DFT (r2SCAN) run on Mg3Ga2Te4O18 (R32) finished: enthalpy of formation = -1.7 eV/atom